Task: estimate the PBEsol ΔSCF on r2SCAN+rVV10 geometries result for an N atom (bonded to H and 2 C, and to Cu of the surface) of intact adsorbed HNEt2 on Cu(111) (clean surface) (surface coverage 1.14 nm⁻²) (remark: its lab check passed, but had no case like this).
Answer: EB(N 1s) (EF = 0, calibrated to one experimental line) 399.58 eV

Q: What does r2SCAN ΔSCF on r2SCAN+rVV10 geometries give for an N atom (in C2H8N, which has no bond to the surface; bonded to 2 H and 2 C; donating 2 H bonds to O) of reacted HNMe2 (turned into C2H8N (with H from the slab, with no bond to the surface)) on AlN(0001), with OH on three in four of the top Al atoms and H2O on the rest (coverage 1.00 per nm²) (remark: its lab check passed, but had no case like this; the slab has an unscreened polarization field; the surface is metastable, as it has a lower form; the slab's own field lowers the top's lines by roughly 0.55 eV against the substrate's; other products may be lower)?
A: The N 1s binding energy (referenced to the vacuum level of the adsorbate-free surface, calibrated to one measured line) is 406.36 eV, the N 1s binding energy shift relative to the substrate peak is 4.57 eV and the N 1s BE shift from the substrate line (initial-state part only) is 3.10 eV.

Q: What does RPBE ΔSCF on r2SCAN+rVV10 geometries give for a surface N atom (bonded to 3 Ti, and to W of the adsorbate; 0.3 Å above the adsorbate-free surface's top heavy atom) beside the adsorbed product of the step N-H* + WF6 → N-WF5* + HF on NH/TiN(111) (1 ML, bulk-continuation N sites) (surface coverage 1.08 nm⁻²) (remark: its lab check passed, but had no case like this; an idealized termination; the product may have lower forms)?
A: The EB(N 1s) (EF = 0, calibrated to one experimental line) is 396.70 eV and the N 1s binding energy shift relative to the substrate peak is -0.51 eV.

Q: What does r2SCAN ΔSCF on r2SCAN+rVV10 geometries give for an N atom (in C10H24N3W; bonded to C and W, and to Hf of the surface) of the adsorbed product of the step O-H* + W(NtBu)2(NMe2)2 → O-W(NtBu)2(NMe2)* + HNMe2 on hydroxylated monoclinic HfO2(-111), with 2.3 terminal OH and 2.3 bridging OH per nm² (coverage 0.76 per nm²) (remark: its lab check passed, but had no case like this; the product may have lower forms)?
A: The N 1s binding energy (referenced to the vacuum level of the adsorbate-free surface, calibrated to one measured line) is 401.85 eV.

Task: estimate the HSE06 ΔSCF result for an added N atom (bonded to 3 Ge at 1.89 to 2.01 Å; 1.1 Å into the Ge from the interface) at a Ge dangling bond (backed by three Ge) with N in place of the Ge (charge 0; 1.1 Å into the Ge from the interface) in a stack of Al2O3 on (001)-oriented Ge (remark: atoms' shifts narrowly missed their lab check; one small model of the interface).
Answer: Ge-VBM-referenced N 1s binding energy Eb with single-line calibration to experiment 396.79 eV

Task: estimate the r2SCAN ΔSCF on r2SCAN+rVV10 geometries result for an N atom (in H5N2Si; bonded to H, N and Si; accepting an H bond from N) of the adsorbed product of the step N-SiH2Cl* + N2H4 → N-SiH2(NHNH2)* + HCl (earlier: SiH2Cl2 binds at N-H and loses Cl as HCl) on (0001) face of beta-Si3N4 bearing 6.0 NH2 and 6.0 NH species per square nanometre (surface coverage 0.67 nm⁻²) (remark: its lab check passed, but had no case like this; the product may have lower forms).
Answer: N 1s binding energy (referenced to the vacuum level of the adsorbate-free surface, calibrated to one measured line) 403.51 eV, N 1s binding energy shift relative to the substrate peak 3.09 eV, N 1s BE shift from the substrate line (initial-state part only) 1.98 eV and final-state component of the N 1s CLS (referenced to the substrate line) 1.11 eV

Q: What does PBEsol ΔSCF on r2SCAN+rVV10 geometries give for an N atom (in a molecule with no bond to the surface; bonded to H, N and C; accepting an H bond from O) of intact adsorbed tBuNHNH2 on α-cristobalite SiO2(101) slab with single (Q3) silanols at a coverage of 4.9 nm⁻² (surface coverage 0.61 nm⁻²) (remark: its lab check passed, but had no case like this)?
A: The N 1s binding energy (referenced to the vacuum level of the adsorbate-free surface, calibrated to one measured line) is 406.15 eV.

Task: estimate the r2SCAN ΔSCF on r2SCAN+rVV10 geometries result for an N atom (bonded to 2 C and Ta; one of 4 alike) of intact adsorbed Ta(NMe2)5 on clean GaAs(110) surface (surface coverage 0.74 nm⁻²) (remark: its lab check passed, but had no case like this).
Answer: N 1s binding energy (referenced to the vacuum level of the adsorbate-free surface, calibrated to one measured line) 402.86 eV

Q: What does r2SCAN ΔSCF on r2SCAN+rVV10 geometries give for an N atom (in C2H6N; bonded to 2 C, and to 3 Ta of the surface) of reacted SiMe2(NMe2)2 (split into C4H12NSi (on Ta) and C2H6N (on Ta)) on bare θ-TaN(0001), ending in Ta (surface coverage 1.12 nm⁻²) (remark: its lab check passed, but had no case like this; the surface is metastable, as it has a lower form; other products may be lower)?
A: The EB(N 1s) (EF = 0, calibrated to one experimental line) is 399.37 eV, the N 1s binding energy shift relative to the substrate peak is 1.47 eV, the N 1s BE shift from the substrate line (initial-state part only) is 1.22 eV and the final-state component of the N 1s CLS (referenced to the substrate line) is 0.25 eV.

Task: estimate the PBEsol ΔSCF on r2SCAN+rVV10 geometries result for an N atom (in C4H13N2Si; bonded to 2 C and Si, and to Ga of the surface) of reacted SiH(NMe2)3 (split into C4H13N2Si (on Ga and N) and C2H6N (on Ga)) on bare GaN(10-10) (coverage 1.01 per nm²) (remark: its lab check passed, but had no case like this; other products may be lower).
Answer: N 1s binding energy (referenced to the vacuum level of the adsorbate-free surface, calibrated to one measured line) 404.70 eV and N 1s binding energy shift relative to the substrate peak 2.62 eV

Task: estimate the PBEsol ΔSCF on r2SCAN+rVV10 geometries result for an N atom (in C2H8N, which has no bond to the surface; bonded to 2 H and 2 C; donating 2 H bonds to O) of reacted HNMe2 (turned into C2H8N (with H from the slab, with no bond to the surface)) on OH-terminated α-Al2O3(0001) with terminal and bridging OH densities of 5.1 and 5.1 nm⁻², respectively (surface coverage 0.73 nm⁻²) (remark: other products may be lower).
Answer: N 1s binding energy (referenced to the vacuum level of the adsorbate-free surface, calibrated to one measured line) 407.42 eV

Q: What does PBEsol ΔSCF on HSE06 geometries give for an N atom (bonded to 3 Si at 1.77 to 1.82 Å; 2.9 Å from the defect's centre; 0.9 Å into the 4H-SiC from the interface at the C face (000-1) of 4H-SiC) at interstitial H (charge -1; 0.2 Å into the amorphous SiO2 from the interface at the C face (000-1) of 4H-SiC) in a stack of nitrided SiO2 on the (0001) and (000-1) faces of 4H-SiC (remark: atoms' shifts narrowly missed their lab check; one small model of the interface; atoms move off their sites)?
A: The N 1s core-electron binding energy (CEBE) from the 4H-SiC VBM, with one-line calibration to experiment is 396.64 eV.

Task: estimate the RPBE ΔSCF on r2SCAN+rVV10 geometries result for an N atom (bonded to C and N, and to 2 W of the surface) of intact adsorbed benzotriazole on W(110) (clean surface) (surface coverage 0.88 nm⁻²) (remark: its lab check passed, but had no case like this).
Answer: EB(N 1s) (EF = 0, calibrated to one experimental line) 399.60 eV

Task: estimate the HSE06 ΔSCF on r2SCAN+rVV10 geometries result for an N atom (in C6H19AlN3; bonded to 2 C and Al) of reacted Al(NMe2)3 (turned into C6H19AlN3 (with H from the slab, on O)) on (2×1)-reconstructed Si(100) surface with one Si–OH and one Si–H per dimer, all Si–OH on the same side of the row (surface coverage 0.85 nm⁻²) (remark: its lab check passed, but had no case like this; the surface is metastable, as it has a lower form; other products may be lower).
Answer: N 1s binding energy (referenced to the vacuum level of the adsorbate-free surface, calibrated to one measured line) 402.55 eV

Task: estimate the r2SCAN ΔSCF on r2SCAN+rVV10 geometries result for an N atom (bonded to 2 C and Si) of intact adsorbed SiMe2(NMe2)2 on Al(111) (clean surface) (surface coverage 0.91 nm⁻²) (remark: its lab check passed, but had no case like this; the hole is probably overscreened in this small cell; a charge-transfer final state, so the main line may lie higher).
Answer: EB(N 1s) (EF = 0, calibrated to one experimental line) 400.30 eV

Task: estimate the PBEsol ΔSCF on r2SCAN+rVV10 geometries result for an N atom (in C8H24N4Ta; bonded to 2 C and Ta; accepting an H bond from O; one of 4 alike) of the adsorbed product of the step O-H* + Ta(NMe2)5 → O-Ta(NMe2)4* + HNMe2 on hydroxylated hexagonal La2O3(0001) (10.0 OH/nm²) (surface coverage 0.83 nm⁻²) (remark: its lab check passed, but had no case like this; one of several forms of this termination; the surface is metastable, as it has a lower form; the product may have lower forms; a little less sure, as it converged slowly).
Answer: N 1s binding energy (referenced to the vacuum level of the adsorbate-free surface, calibrated to one measured line) 401.39 eV

Task: estimate the HSE06 ΔSCF on r2SCAN+rVV10 geometries result for an N atom (in F2N; bonded to 2 F, and to Ge of the surface) of reacted NF3 (split into F2N (on Ge) and F (on Si)) on dimerized (100) face of Si0.5Ge0.5, each dimer carrying OH on its silicon atom and H on its germanium atom, with the OH groups zigzagging from side to side along the row (surface coverage 0.82 nm⁻²) (remark: one random arrangement of the alloy; other products may be lower; less sure, as electrons probably drifted into a level that the hole pulls down).
Answer: N 1s binding energy (referenced to the vacuum level of the adsorbate-free surface, calibrated to one measured line) 406.60 eV

Task: estimate the r2SCAN ΔSCF on r2SCAN+rVV10 geometries result for an N atom (bonded to H and 2 C, and to Zr of the surface) of intact adsorbed HNMe2 on hydroxylated (-111) face of monoclinic-phase ZrO2 bearing 4.5 bridging OH groups per square nanometer (surface coverage 0.75 nm⁻²) (remark: its lab check passed, but had no case like this).
Answer: N 1s binding energy (referenced to the vacuum level of the adsorbate-free surface, calibrated to one measured line) 404.61 eV

Q: What does PBEsol ΔSCF on r2SCAN+rVV10 geometries give for an N atom (in C4H14N2OZr; bonded to 2 C and Zr; accepting an H bond from O) of the adsorbed product of the step O-Zr(NMe2)3* + H2O → O-Zr(NMe2)2(OH)* + HNMe2 (earlier: Zr(NMe2)4 binds at O-H and loses NMe2 as HNMe2) on amorphous Ta2O5 with 4.7 OH per nm² (coverage 0.79 per nm²) (remark: its lab check passed, but had no case like this; one small patch, and a learned potential made the glass; the surface is metastable, as it has a lower form; one NMe2 had taken a further hydrogen beforehand, which the equation doesn't show; the product may have lower forms)?
A: The N 1s binding energy (referenced to the vacuum level of the adsorbate-free surface, calibrated to one measured line) is 403.12 eV.

Task: estimate the r2SCAN ΔSCF on r2SCAN+rVV10 geometries result for an N atom (bonded to 2 H and C, and to In of the surface; donating an H bond to O) of intact adsorbed aniline on bare bixbyite In2O3(111) (coverage 0.56 per nm²).
Answer: N 1s binding energy (referenced to the vacuum level of the adsorbate-free surface, calibrated to one measured line) 405.43 eV

Task: estimate the r2SCAN ΔSCF on HSE06 geometries result for an added N atom (bonded to 3 Al at 1.80 to 1.82 Å; 1.8 Å into the amorphous Al2O3 from the interface) at an O vacancy with added N (charge -1; 1.8 Å into the amorphous Al2O3 from the interface) in a stack of amorphous InGaZnO4 capped with amorphous Al2O3 (remark: atoms' shifts narrowly missed their lab check; one small model of the interface).
Answer: core-level N 1s binding energy (on a scale that puts the mean O 1s line of the amorphous Al2O3 at 531 eV, calibrated to one measured line of each element) 395.42 eV

Task: estimate the PBEsol ΔSCF on r2SCAN+rVV10 geometries result for an N atom (in C2H6N; bonded to 2 C, and to 2 Pt of the surface) of the adsorbed product of the step Ti(NMe2)4 → Ti(NMe2)3* + NMe2* on Pt(111) (clean surface) (surface coverage 0.94 nm⁻²) (remark: its lab check passed, but had no case like this; the program warned about the relaxation's electronic state; the product may have lower forms).
Answer: EB(N 1s) (EF = 0, calibrated to one experimental line) 398.73 eV

Task: estimate the PBEsol ΔSCF on r2SCAN geometries result for an N atom (bonded to 6 Ta at 2.19 to 2.29 Å; 3.1 Å from the defect's centre; 2.3 Å into the electrode from the electrode's outer plane) at an N vacancy (in the electrode's outer plane) in a stack of amorphous Al2O3 between TaN(001) electrodes with 4.8 more O per nm² (remark: atoms' shifts narrowly missed their lab check; one small model of the interface; the stack has a lower, rebuilt form).
Answer: N 1s core-electron binding energy (CEBE) from the Fermi level, with one-line calibration to experiment 398.16 eV, N 1s binding energy shift with respect to the average peak position within the electrode without the defect -0.27 eV, nitrogen 1s chemical shift excluding final-state screening, referred to the average photoemission line inside the electrode when the defect is not present -0.20 eV and final-state shift ΔE_final(N 1s) from the defect-free electrode-interior average -0.07 eV

Q: What does HSE06 ΔSCF on r2SCAN+rVV10 geometries give for an N atom (in C6H18N3Ti; bonded to 2 C and Ti; one of 3 alike) of the adsorbed product of the step Ge-H* + Ti(NMe2)4 → Ge-Ti(NMe2)3* + HNMe2 on H-terminated Ge(100)-(2×1) (one H per dimer atom) (surface coverage 0.78 nm⁻²) (remark: its lab check passed, but had no case like this; the product may have lower forms)?
A: The N 1s binding energy (referenced to the vacuum level of the adsorbate-free surface, calibrated to one measured line) is 402.92 eV.